PBEsol+DMFT at 600 K, paramagnetic run on βII-lithium cobalt silicate, double counting: following, kelvin: 600 finished: E_g (DMFT, paramagnetic) = 5.5 eV, largest long-lived local moment along one axis in paramagnetic DMFT = 2.9 μ_B, largest unscreened (instantaneous) local moment along one axis within DMFT = 2.89 μ_B
PBEsol+DMFT at 600 K, paramagnetic run on NiIrPS3 (space group P21, #4), double counting: following, kelvin: 600 finished: E_g (DMFT, paramagnetic) = 0.0 eV, effective mass enhancement from dynamical mean-field theory = 1.6, DMFT Sommerfeld coefficient C_el/T per formula unit = 9.2 mJ/(mol K²), largest long-lived local moment along one axis in paramagnetic DMFT = 0.4 μ_B, largest unscreened (instantaneous) local moment along one axis within DMFT = 1.04 μ_B
PBEsol+DMFT at 600 K, paramagnetic run on kotoite-type manganese orthoborate, double counting: following, kelvin: 600 finished: E_g (DMFT, paramagnetic) = 4.5 eV, largest long-lived local moment along one axis in paramagnetic DMFT = 4.9 μ_B, largest unscreened (instantaneous) local moment along one axis within DMFT = 4.88 μ_B
PBEsol+DMFT at 600 K, paramagnetic run on lithium manganese phosphate (space group Cmcm, #63), double counting: following, kelvin: 600 finished: E_g (DMFT, paramagnetic) = 5.4 eV, largest long-lived local moment along one axis in paramagnetic DMFT = 4.9 μ_B, largest unscreened (instantaneous) local moment along one axis within DMFT = 4.88 μ_B
PBEsol+DMFT at 600 K, paramagnetic run on La2Cr2As2O3 (space group I4/mmm), double counting: following, kelvin: 600 finished: E_g (DMFT, paramagnetic) = 0.0 eV, largest long-lived local moment along one axis in paramagnetic DMFT = 3.0 μ_B, largest unscreened (instantaneous) local moment along one axis within DMFT = 3.29 μ_B
PBEsol+DMFT at 600 K, paramagnetic run on manganese(II) bicarbonate (space group P21/c, #14), double counting: following, kelvin: 600 finished: E_g (DMFT, paramagnetic) = 4.7 eV, largest long-lived local moment along one axis in paramagnetic DMFT = 4.9 μ_B, largest unscreened (instantaneous) local moment along one axis within DMFT = 4.86 μ_B
PBEsol+DMFT at 600 K, paramagnetic run on Sr5Mn5O13 (space group P4/m), double counting: following, kelvin: 600 finished: E_g (DMFT, paramagnetic) = 1.3 eV, largest long-lived local moment along one axis in paramagnetic DMFT = 3.8 μ_B, largest unscreened (instantaneous) local moment along one axis within DMFT = 3.95 μ_B
PBEsol+DMFT at 600 K, paramagnetic run on Mn5O9 (space group P2/m), double counting: following, kelvin: 600 finished: E_g (DMFT, paramagnetic) = 1.1 eV, largest long-lived local moment along one axis in paramagnetic DMFT = 3.8 μ_B, largest unscreened (instantaneous) local moment along one axis within DMFT = 3.93 μ_B
PBEsol+DMFT at 600 K, paramagnetic run on barium cobalt vanadate (space group R-3, #148), double counting: following, kelvin: 600 finished: E_g (DMFT, paramagnetic) = 2.2 eV, largest long-lived local moment along one axis in paramagnetic DMFT = 2.8 μ_B, largest unscreened (instantaneous) local moment along one axis within DMFT = 2.86 μ_B
PBEsol+DMFT at 600 K, paramagnetic run on orthorhombic perovskite lanthanum manganite, double counting: following, kelvin: 600 finished: E_g (DMFT, paramagnetic) = 0.0 eV, largest long-lived local moment along one axis in paramagnetic DMFT = 3.9 μ_B, largest unscreened (instantaneous) local moment along one axis within DMFT = 3.99 μ_B; vs experiment: LaMnO3 (perovskite, Pnma): band gap 1.1 eV
PBEsol+DMFT at 600 K, paramagnetic run on K3PdO3 (space group P-1), double counting: following, kelvin: 600 finished: E_g (DMFT, paramagnetic) = 0.0 eV, largest long-lived local moment along one axis in paramagnetic DMFT = 0.7 μ_B, largest unscreened (instantaneous) local moment along one axis within DMFT = 1.21 μ_B
PBEsol+DMFT at 600 K, paramagnetic run on α-cobalt(II) iodide (space group P-3m1, #164), double counting: following, kelvin: 600 finished: E_g (DMFT, paramagnetic) = 3.2 eV, largest long-lived local moment along one axis in paramagnetic DMFT = 2.9 μ_B, largest unscreened (instantaneous) local moment along one axis within DMFT = 2.94 μ_B